First-principles data

DFT-r2SCAN predicts that LuNi [Pnma, No. 62] has a shear modulus of 31 GPa and a Young's modulus of 84 GPa.
DFT-r2SCAN gives Cs3RbSn [R-3m, No. 166] a net magnetic moment of 0.0 μB/atom.
r²SCAN+U predicts that O1-CoO2 (element: Li) has a mean binding energy of Li in the voids of 4.31 eV, a mean voltage on filling with Li of 4.31 V, a swelling on filling with Li of 1.3 %, a Li atoms taken up per formula unit of 1 and an energy above rivals once filled with Li of -58 meV per atom.
derived from G0W0@HSE06 gives K2VAsO5 [Pma2, No. 28] a widening of HSE06's gap by G0W0 of 1.59 eV.
DFT-r2SCAN gives LiMo6S8 [R-3] a volume of 18 Å³/atom.
DFT-r2SCAN predicts that CsNbN2 [Fd-3m] has a density of 4.79 g/cm³, an energy above competing phases of 9 meV/atom and a cohesive energy of 5.18 eV/atom.
DFT-r2SCAN gives K6Ir2O7 [C2/m] a volume of 20 Å³/atom.
DFT-r2SCAN predicts that TlGaSnSe4 [I222] has a net magnetic moment of 0.0 μB/atom.
DFT-r2SCAN gives fergusonite-type EuTaO4 a computed least direct gap of 0.66 eV.
DFT-r2SCAN gives Pr2MgReO6 [P21/c, No. 14] a density of 7.83 g/cm³.
r²SCAN+U gives Mn2OF2 [C2/c, No. 15] a formation energy of -2.5 eV/atom.
DFT-r2SCAN predicts that Li4Ni3MnO8 [R-3m] has a volume of 8 Å³/atom.
r²SCAN+D4 predicts that SiTeS [P21/c, No. 14] has a net magnetic moment of 0.0 μB/atom.
r²SCAN+U predicts that BaMnIrO6 [Ima2, No. 46] has a volume of 13 Å³/atom.
r²SCAN+rVV10 predicts that PbAu2Se2 [I41/amd, No. 141] has a formation energy of -0.2 eV/atom.
HSEsol gives Cs2Ba3GeCl4 [I4/mmm] a formation energy of -1.8 eV/atom.
r²SCAN+rVV10 gives Cs2WCl4F2 [I4/mmm] a density of 4.11 g/cm³, an energy above competing phases of 75 meV/atom and a cohesive energy of 3.99 eV/atom.
the RPA on formation and cohesion (on PBEsol's orbitals) gives L12 YIn3 a cohesive energy by the RPA of 3.27 eV per atom.
DFT-PBE gives Ag2MgF4 [Pbam, No. 55] a volume of 14 Å³/atom.
DFT-PBE predicts that MoRu5H2 [Cm, No. 8] has a net magnetic moment of 0.0 μB/atom.
DFT-r2SCAN gives KNiCoTe2 [I-4m2, No. 119] a largest atomic moment of 1.92 μB, a magnetisation of 0.00 T, a size of the spin polarisation at Fermi level of 0.0 % and a lead of parallel spins over the best other order of -11 meV per magnetic atom.
r²SCAN+rVV10 predicts that Tl2PbHgTe4 [C222, No. 21] has a bulk modulus of 30 GPa.
DFT-r2SCAN predicts that GdCr2B6 [Immm, No. 71] has a bulk modulus of 237 GPa.
DFT-r2SCAN predicts that P4N3Cl11 [P1, No. 1] has a formation energy of -0.7 eV/atom.
DFT-PBE gives CuGaBr4 [P-42c, No. 112] a volume of 32 Å³/atom.
DFT-r2SCAN predicts that MgVO3 [Cmcm, No. 63] has a computed band gap of 1.4 eV.
DFT-r2SCAN predicts that Ba5Ta2O9Cl2 [P63/mmc, No. 194] has an electronic permittivity by r2SCAN of 3.24.
DFT-r2SCAN predicts that UOs2Si2 [I4/mmm, No. 139] (no spin) has a shear modulus of 105 GPa and a Young's modulus of 271 GPa.
DFT-r2SCAN gives Re2Ru5B13 [P-6m2, No. 187] a net magnetic moment of 0.0 μB/atom.
DFT-r2SCAN gives HgFeF6 [P-1] a net magnetic moment of 0.0 μB/atom.
r²SCAN+rVV10 predicts that Tl2PbTe2 [R-3m, No. 166] has a volume of 35 Å³/atom.
DFT-HSE06 gives LiBe(CO3)F [P63] a formation energy of -2.3 eV/atom.